DFT results

optB88-vdW//rev-vdW-DF2 predicts that the reaction Ru(dmpd)2* → Ru(CH3C(CH)CHC(CH2)CH3)(dmpd)* + H* on Ru(0001) precovered with 10.1 H per nm² (1.59 nm² cell, dmpd: 2,4-dimethylpentadienyl) (remark: the same calculation in rev-vdW-DF2 missed its lab check on clean surfaces' barriers; the search may have missed a lower arrangement of the layer; any barrier to entering the layer is left out) has an apparent activation energy relative to the gas-phase reactant of -0.80 eV.

r2SCAN ΔSCF on r2SCAN+rVV10 geometries predicts that a C atom (bonded to 3 H and N; one of 4 alike) of intact adsorbed SiMe2(NMe2)2 on clean Ir(111) (surface coverage 0.98 nm⁻²) (remark: not checked against measurements) has a vacuum-referenced C 1s binding-energy shift (work function of the adsorbate-free surface added) vs. gas-phase SiMe2(NMe2)2 (C bonded to 3 H and N) of 0.05 eV.

r2SCAN ΔSCF on r2SCAN+rVV10 geometries predicts that a C atom (in C8H20HfN2; bonded to 2 H, N and C; C-N 1.47 Å, C-C 1.53 Å; one of 3 alike) of the adsorbed product of the step O-Hf(NEt2)3* + H → O-Hf(NEt2)2* + HNEt2 (earlier: Hf(NEt2)4 binds at O-H and loses NEt2 as HNEt2) on (101) surface of α-cristobalite SiO2 with a single-silanol density of 4.9 nm⁻² (surface coverage 0.61 nm⁻²) (remark: its lab check passed, but had no case like this; the product may have lower forms) has a BE(C 1s) relative to E_vac of the surface prior to adsorption (single-line experimental calibration) of 290.49 eV.

HSE06 gives a pair made of a magnesium-on-aluminum substitution and a hafnium-on-aluminum substitution in wurtzite AlN (space group P6_3mc, #186) (charge -1, spin 1/2, about Cs symmetry, nucleus: Mg with 4 N at 2.01 to 2.07 Å, part of the defect, 3.11 Å from the atom with the most spin) (remark: the isotropic part lacks core polarization) a magnesium-25 hyperfine interaction along the principal axis of weakest coupling of 0.06 MHz, a magnesium-25 hyperfine interaction along the principal axis of second-strongest coupling of 0.07 MHz and a magnesium-25 hyperfine interaction along the principal axis of strongest coupling of -0.09 MHz.

r2SCAN with a full core hole gives an O atom (of a hydroxyl; neighbours In at 2.16 Å (which has 6 O), In at 2.25 Å (5 O); H at 0.981 Å; 0.98 Å from the defect) at interstitial H (charge +1; as a hydroxyl; nearest metals In at 2.6 Å, In at 2.6 Å, In at 2.6 Å, In at 2.8 Å and In at 3.4 Å) in amorphous In-Zn oxide (In:Zn = 5:1) (1 eV broadening, energy scale calibrated to ZnO's measured peak) (remark: not checked against measurements; a learned potential made the glass) an O K-edge σ_abs at peak 1 of 3 of 0.97 Mb, an O K-edge absorption cross section at the 2nd of 3 peaks of 0.97 Mb and a σ_peak (O K-edge XAS, peak 3 of 3) of 0.39 Mb.

PBEsol ΔSCF on r2SCAN+rVV10 geometries gives a surface Co atom (bonded to 9 Co, and to O of the adsorbate; 0.1 Å below the adsorbate-free surface's top heavy atom; one of 2 alike) beside intact adsorbed MoOCl4 on clean Co(0001) (surface coverage 1.19 nm⁻²) (remark: its lab check passed, but had no case like this; at best metastable, as a reacted form is lower; about the mean of a spin-split line) a Co 2p3/2 chemical shift referenced to the substrate's own Co 2p3/2 line of -0.08 eV.

r²SCAN gives O on N's site next to interstitial F in wurtzite GaN (space group P63mc) (charge 0, Cs symmetry, local vibrational mode: the 4th highest of 5, in a phonon gap) a KE(defect O)/KE(mode) of 0.80, a greater of the fractional contributions to the mode kinetic energy from the 2 Ga neighbours 2.00 Å away from the O of the defect of 0.04, a mode KE fraction on one Ga at 2.00 Å from defect O (lower of 2 values) of 0.04, a KE(defect F)/KE(mode) of 0.03 and a vibration angle of the defect's O atom with respect to the c-axis of 90 deg.

HSE06 gives a boron-on-nitrogen antisite in BN (space group F-43m, #216) (charge -1, spin 1/2, about C3v symmetry, nucleus: B with 3 N at 1.55 Å and 1 B at 1.73 Å, 1.73 Å from the atom with the most spin) a ¹¹B nuclear quadrupole coupling eQV_zz/h of 0.05 MHz, a spin density integrated over the atom's Voronoi cell of 0.315 electrons, a local s-channel spin population (PAW-sphere projection) of 0.043 electrons and a PAW-sphere p spin population of the atom of 0.210 electrons.

optB86b-vdW on r2SCAN geometries predicts that tantalum diffusing interstitially in AlV2C (space group P6_3/mmc, #194) (remark: not checked against measurements) has a barrier to migration parallel to the (001) plane of 1.63 eV, an E_m (3D), upper bound of 5.20 eV and a solution energy at the highest saddle point, relative to bulk Ta of 5.64 eV.

LC-ωPBE-D3(BJ)/SMD//B3LYP-D4 predicts that Ga-P bond breaking by H2O in the water-solvated Ga(OH)2(H2O)-PH2 cluster model of GaP (1 additional explicit water molecule(s), neat water, hydrolysis pathway) (remark: this method missed its lab check; in ωB97M-V/SMD it lies below a neighboring minimum, so is no barrier from that side; includes the metal's uptake of water; the metal may hold too few waters) has a ΔG_TS2 relative to the free reactants (Ga-P breaking, T = 25 °C) of 13.8 kJ/mol.

DD-r2SCAN gives Cr on Ti's site in rutile TiO2 (space group P42/mnm) (net spin 0 μB at charge +2 and 1 μB at charge +1) (remark: depends on the cell's size; the host itself traps this carrier about as well) a trap level E_t − E_v (1+/2+) of 0.53 eV and a trap depth E_c − E_t (1+/2+) of 2.94 eV.

HSE06 gives a pair made of a chlorine-on-oxygen substitution and a calcium-on-zirconium substitution in monoclinic ZrO2 (space group P2_1/c, #14) (charge 0, spin 1/2, on the O site with 3 Zr at a mean 2.09 Å, about C1 symmetry, nucleus: Zr with 7 O at 2.07 to 2.29 Å and 1 Cl at 2.87 Å, 2.13 Å from the atom with the most spin) (remark: this charge is never the stable one) a quadrupole interaction constant eQV_zz/h for zirconium-91 of -24.6 MHz, an EFG asymmetry parameter η of 0.54, a spin density integrated over the atom's Voronoi cell of -0.011 electrons, a local s-channel spin population (PAW-sphere projection) of -0.002 electrons, a PAW-sphere p spin population of the atom of -0.001 electrons and a d-projected spin magnetization within the atom's PAW sphere of -0.009 electrons.

DD-PBE0 on HSE06 geometries predicts that an arsenic-on-germanium substitution in tetragonal GeO2 (charge 0, spin 1/2, about D2h symmetry) (remark: this charge is never the stable one) has a total spin population on the As atoms of 0.28 electrons, a total spin population on the Ge atoms of 0.08 electrons and a total spin population on the O atoms of 0.64 electrons.

rev-vdW-DF2 predicts that an ordered monolayer of the phosphonic acid C18H39O3P (R-PO(OH)2 → RPO3* + H2, R = octadecyl) on clean Al(111) (Γ = 4.15 molecules nm⁻², 2/cell) (remark: this kind of calculation missed its lab check; such changes were mostly too negative; a thicker slab binds a little more weakly) has a work function change upon coating of -1.11 eV.

PBEsol predicts that randomly placed Mg atoms on Al sites in Al3Sc (space group Pm-3m) (2.9 per 100 lattice sites, or 4% of the Al sites) has a density of states at the Fermi level of 0.33 states/(eV atom).

r2SCAN on HSE06 geometries predicts that a pair made of substitutional tellurium and substitutional selenium in Si-I (charge +1, spin 1/2, about C3v symmetry, nucleus: Se with 3 Si at 2.41 to 2.42 Å, part of the defect, 2.41 Å from the atom with the most spin) (remark: probably depends on the cell's size; sensitive to the k-mesh; the isotropic part lacks core polarization; in a test radical the isotropic part was over 25% off the all-electron value) has an A_iso(⁷⁷Se) of 802 MHz and a ⁷⁷Se anisotropic HFCC A_dip (A∥ = A_iso + 2A_dip) of 17.6 MHz.

r2SCAN on HSE06 geometries gives vanadium (V, which isn't a vacancy) on Mg's site in MgO (space group Fm-3m) (charge +2, spin 1/2, about D4h symmetry, nucleus: Mg with 6 O at 2.06 to 2.13 Å, 3.01 Å from the atom with the most spin, mean of 4 alike) a ²⁵Mg quadrupolar coupling constant C_Q of -1.53 MHz and a spin density integrated over the atom's Voronoi cell of 0.002 electrons.

PBEsol predicts that a lone Ru adatom on two epitaxial Rh monolayers strained to the in-plane lattice of the underlying Cu(111) (remark: the same calculation in r2SCAN+rVV10 missed its lab check on metal adatoms; a lower site may have been missed; the adatom is metastable, as it's lower once it enters or rearranges the surface; the adatom is partly embedded, or the surface buckles under it; probably depends on the cell's size; functionals disagree on its spin; the added element's arrangement is assumed) has an adsorption energy relative to the free atom (negative = bound) of -6.239 eV.

rev-vdW-DF2 predicts that Al-terminated D0₂₃-ZrAl3(110) with adsorbed Al(CH3CH(CH2)CH3)2Cl (remark: some starts fell apart, so it may be short-lived) has an aluminum–chlorine bond length in the adsorbate of 2.42 Å.

r²SCAN predicts that heavily O-doped InN (P6₃mc) at a doping level of 8.9×10²⁰ cm⁻³ (2.78% of N replaced) (without spin-orbit coupling, periodic arrangement of neutral dopant atoms, undoped bulk r2SCAN cell dimensions) (remark: not checked against measurements) has an E_F − E_C (undoped host with the same number of electrons in jellium) of 1.585 eV.

PBEsol gives wurtzite ZnO with 25% Be on the cation sublattice ((0001) film under -3% biaxial strain, one quasirandom Zn36Be12O48 supercell, lowest of the unconstrained polarization-reversal paths found, 48 f.u. reversed) (remark: not checked against measurements) a ΔE_sw (switching barrier) of 44.0 meV per formula unit.

r2SCAN-D4/SMD//B3LYP-D4 predicts that the aqueous cleavage of the Si-Si bond of Si(SiH3)2F-SiH3 (a cluster model of silicon) by HF with H3O⁺ (3 further explicit waters, etchant at 1 mol/L, its parts already together, associative path) (remark: this method missed its lab check) has a Gibbs free energy barrier at 25 °C (largest rise from the reactants or any preceding minimum) of 132.2 kJ/mol and a log10 of the pseudo-first-order Eyring rate constant per bond in s⁻¹ at 25 °C and 1 mol/L preassociated etchant of -10.4.

r2SCAN+rVV10 gives one He atom on free-standing monolayer 1H-WS2 with a vacancy of one W and three of its S neighbours (cut from the upper face) (at the top of the permeation barrier) (remark: the defect has reconstructed, with an atom moved to another site) a harmonic wavenumber ν̃ of the highest-frequency guest mode (rigid membrane) of 702 cm⁻¹, a 2nd highest harmonic wavenumber of the guest with the sheet frozen of 493 cm⁻¹ and an imaginary wavenumber of the unstable mode along the path with the membrane kept stationary of 286 cm⁻¹.

rev-vdW-DF2 predicts that the reaction Hf(CH3O)(MeCp)2(NH3)* → Hf(CH3OH)(MeCp)2(NH2)* on Hf/N-terminated HfN(100) (remark: this method missed its lab check; the path's real top is probably higher; only an estimate, as no saddle converged) has a transition-state energy relative to the adsorbed reactant of 1.05 eV.